crystal & space group & system & method & remark & result \\
\hline
SrPdSb & P-6m2 & uniaxial strain ∥ [1-100]: +2% & DFT (PBEsol) & without LO-TO splitting & maximum zone-center phonon frequency (no LO-TO splitting) 192 cm⁻¹ \\
In2TeS & Pmn21 & +1.2% uniaxial strain along [001] & PET-OMAD-S (machine-learned potential) & - & strain energy 0.812 meV atom⁻¹; axial stress under uniaxial loading (tensile positive) 0.821 GPa \\
Ga2Al2BP5 & R3m & +1% biaxial strain parallel to (10-10) & DFT (PBEsol) & - & V/N 18.8 Å³/atom \\
Au2Ag8InSb & C2/m & 2.5 GPa & HSE12 & doubtful & near-Fermi-level density of states (DOS, window half-width ≈ 0.4 eV) 0.196 states/eV per atom \\
Zr3S2Se4 & P3m1 & - & optB88-vdW & - & harmonic mean of the directional hole effective masses 0.265 m₀ \\
SrPdCuGe2 & I-4m2 & 16 GPa & HSE06 hybrid DFT & - & calculated band gap 0.00 eV \\
K3MgCoBiO6 & C2 & - & HSE06 hybrid DFT & - & calculated band gap 2.41 eV \\
Cs2PbF6 & P-3m1 & - & vdW-DF3-opt2 & - & formation energy -2.55 eV atom⁻¹ \\
ScNiSn & F-43m & - & PET-OMAD-S (machine-learned potential) & - & B0 98 GPa \\
EuMnSbF & Pmmn & 3 GPa & r2SCAN meta-GGA & - & total magnetic moment per atom 0.00 μB/atom \\
Sn3C & P-3m1 & - & HSE12s & - & calculated band gap 0.00 eV \\
Si4GeC3 & P-43m & +0.8% biaxial strain parallel to (001) & HSE03 & - & near-Fermi-level density of states (DOS, window half-width ≈ 0.2 eV) 0.080 states/eV per atom; strain energy 1.659 meV atom⁻¹; average in-plane normal stress (+ tensile, − compressive) 2.586 GPa \\
cadmium silicon phosphide & I-42d & - & HISS & - & V/N 21.0 Å³/atom \\
BaLaPd2 & P4/mmm & - & PBEsol+SOC & doubtful: it includes the strain energy of another functional's geometry & formation energy -0.60 eV atom⁻¹ \\
ZrSn2S3Se3 & P3m1 & -1% biaxial strain in the (0001) plane & rVV10 & - & lowest zone-center optical phonon frequency (negative if imaginary) 19.83 cm⁻¹ \\
Ag4Al & C2/m & - & r2SCAN meta-GGA & - & intrinsic resistivity at 300 K 5.5 micro-ohm cm \\
B2Al2P3Sb & R3m & - & DFT (PBEsol) & - & formation energy -0.07 eV atom⁻¹ \\
SbAlF6 & R-3 & - & DFT (PBEsol) & - & lowest zone-center optical phonon frequency (negative if imaginary) 96.04 cm⁻¹ \\
KYIn2Cl6 & R3 & - & PET-OMAD-S (machine-learned potential) & - & formation energy -1.66 eV atom⁻¹ \\
BaSrSn2N4 & I-4 & +0.5% uniaxial strain along [110] & DFT (PBEsol) & - & V/N 17.5 Å³/atom \\
Mn2AlGe & I4mm & - & HSE12s & - & near-Fermi-level density of states (DOS, window half-width ≈ 0.2 eV) 0.249 states/eV per atom; mean magnitude of the group velocity on the Fermi surface 3.878 10⁵ m/s \\
magnesium metasilicate & R3c & - & N12 & - & electron effective mass m* 0.49 m₀ \\
CdInGaSe2Te2 & C2 & - & r²SCAN+SOC & - & harmonic mean of the directional hole effective masses 0.258 m₀ \\
CaBiO2Cl & Cmcm & in the unit cell of PbBiO2Cl & HSEsol & - & calculated minimum direct band gap 4.611 eV \\